tetragonal RbZrFeAs2 (I-4m2, No. 119), (100) face, film thickness 4.2 Å / DFT (PBEsol) / density of states within about 0.2 eV of the Fermi energy: 0.468 states/eV per atom / degree of spin polarisation around E_F: -83.97 % / largest atomic spin magnetic moment: 2.621 μ_B
rhombohedral InSbSe3 (R3m, No. 160), sheet, 2 monolayers / PBE+D4 (remark: doubtful) / VBM depth below vacuum: 4.89 eV